DFT results

We ran DFT-r2SCAN on CuAgC4N6 [No. 38] (+2% biaxial strain in the (001) plane, other dimensions held) and found that its average nearest-neighbour interatomic distance is 1.313 Å, its minimum first-shell coordination distance d_min of Ag is 2.031 Å and its maximum first-shell bond length around silver is 2.032 Å.

We ran DFT-PBEsol on Co3Ag4Cu [No. 10] (+1.5% biaxial strain in the (001) plane, other dimensions held) and found that its average nearest-neighbour interatomic distance is 2.582 Å, its minimum first-shell coordination distance d_min of Co is 2.461 Å and its maximum first-shell bond length around cobalt is 2.857 Å.

We ran DFT-r2SCAN on Ir4CoAl5 [No. 123] (+2.4% biaxial strain in the (001) plane, other dimensions held) and found that its average nearest-neighbour interatomic distance is 2.592 Å, its minimum first-shell coordination distance d_min of Ir is 2.613 Å and its maximum first-shell bond length around iridium is 3.041 Å.

We ran DFT-r2SCAN on SrPb2SnTe4 [No. 123] (+2.25% shear strain between [110] and [001]) and found that its average nearest-neighbour interatomic distance is 3.235 Å, its minimum first-shell coordination distance d_min of Sn is 3.205 Å and its maximum first-shell bond length around tin is 3.268 Å.

We ran DFT-r2SCAN on SrNiPdAlSi [Pma2] (on the lattice of SrNiPdGaSi) and found that its average nearest-neighbour interatomic distance is 2.566 Å and its average Al-site bond length (7 nearest neighbors) is 2.699 Å.

When MoCo2Pt [No. 139] (on the lattice of MoCo2Ni) is calculated with DFT-PBEsol, the average nearest-neighbour interatomic distance is 2.502 Å and the average Pt-site bond length (12 nearest neighbors) is 2.515 Å.

When BiSF [No. 129] (on the lattice of YSF) is calculated with DFT-HSE06, the average nearest-neighbour interatomic distance is 2.568 Å and the average Bi-site bond length (4 nearest neighbors) is 2.487 Å.

When Ba3Bi2As4 [No. 15] (on the lattice of Ba3Bi2P4) is calculated with DFT-PBEsol, the average nearest-neighbour interatomic distance is 2.848 Å and the average As-site bond length (first coordination sphere) is 2.725 Å.

We ran DFT-r2SCAN on inverse Heusler Ti2FeGa [F-43m] (+2.4% uniaxial strain along [111], other dimensions held) and found that its average nearest-neighbour interatomic distance is 2.614 Å, its minimum first-shell coordination distance d_min of Fe is 2.602 Å and its maximum first-shell bond length around iron is 2.736 Å.

When CoNiSi2 [No. 4] (on the lattice of CoPtSi2) is calculated with DFT-r2SCAN, the average nearest-neighbour interatomic distance is 2.346 Å and the average Ni-site bond length (13 nearest neighbors) is 2.659 Å.

We ran DFT-PBEsol on ZnHg5S2Te4 [No. 156] (on the lattice of CdHg5S2Te4) and found that its average nearest-neighbour interatomic distance is 2.680 Å and its average Zn-site bond length (4 nearest neighbors) is 2.689 Å.

We ran DFT-HSE06 on ordered Rb0.5K0.5HSO3 [No. 1] (+3% uniaxial strain along [001], other dimensions held) and found that its average nearest-neighbour interatomic distance is 1.548 Å, its minimum first-shell coordination distance d_min of S is 1.479 Å and its maximum first-shell bond length around sulfur is 1.626 Å.

When beta-tungsten diphosphide (+2.4% shear strain between [100] and [001]) is calculated with DFT-r2SCAN, the average nearest-neighbour interatomic distance is 2.259 Å, the minimum first-shell coordination distance d_min of P is 2.152 Å and the maximum first-shell bond length around phosphorus is 2.152 Å.

We ran DFT-r2SCAN on YScAu2Cd2 [No. 123] (+3% biaxial strain in the (110) plane, other dimensions held) and found that its average nearest-neighbour interatomic distance is 3.028 Å, its minimum first-shell coordination distance d_min of Au is 3.003 Å and its maximum first-shell bond length around gold is 3.739 Å.

When Ti4CoNi3 [No. 42] (on the lattice of Mn4CoNi3) is calculated with DFT-PBEsol, the average nearest-neighbour interatomic distance is 2.385 Å and the average Ti-site bond length (12 nearest neighbors) is 2.487 Å.

When ordered Ni2Sn0.5Si0.5O4 [No. 216] (spins tetrahedral) is calculated with DFT-PBEsol, the average nearest-neighbour interatomic distance is 1.870 Å.

When La2Cd2Ge [No. 63] (+1.5% uniaxial strain along [100], other dimensions held) is calculated with DFT-r2SCAN, the average nearest-neighbour interatomic distance is 2.971 Å, the minimum first-shell coordination distance d_min of Cd is 2.742 Å and the maximum first-shell bond length around cadmium is 2.779 Å.

We ran DFT-r2SCAN on Sc3Zn4Si4 [No. 71] (-3.6% uniaxial strain along [010], other dimensions held) and found that its average nearest-neighbour interatomic distance is 2.502 Å, its minimum first-shell coordination distance d_min of Zn is 2.371 Å and its maximum first-shell bond length around zinc is 2.824 Å.

We ran DFT-PBEsol on Hg7Cu [No. 65] (remark: doubtful) and found that its average nearest-neighbour interatomic distance is 2.812 Å.

We ran DFT-HSE06 on paraelectric barium aluminum oxide (+2.4% biaxial strain in the (0001) plane, other dimensions held) and found that its average nearest-neighbour interatomic distance is 1.926 Å, its minimum first-shell coordination distance d_min of Al is 1.744 Å and its maximum first-shell bond length around aluminum is 1.767 Å.

When platinum triiodide [No. 150] is calculated with DFT-r2SCAN, the average nearest-neighbour interatomic distance is 2.733 Å, the a-axis length is 7.027 Å, the c-axis lattice parameter is 9.796 Å and the average I-site bond length (2 nearest neighbors) is 2.760 Å.

When PtSn2Ta2S10 [No. 164] (on the lattice of PtSn2V2S10) is calculated with rev-vdW-DF2, the average nearest-neighbour interatomic distance is 2.497 Å and the average Ta-site bond length (6 nearest neighbors) is 2.502 Å.

We ran HSE06+D3 on beryllium selenide [No. 164] (on the lattice of BeS) and found that its average nearest-neighbour interatomic distance is 2.146 Å and its average Se-site bond length (4 nearest neighbors) is 2.178 Å.

We ran DFT-r2SCAN on Ga2NAs [No. 160] (+1.6% biaxial strain in the (0001) plane, other dimensions held) and found that its average nearest-neighbour interatomic distance is 2.111 Å, its minimum first-shell coordination distance d_min of N is 1.957 Å and its maximum first-shell bond length around nitrogen is 2.176 Å.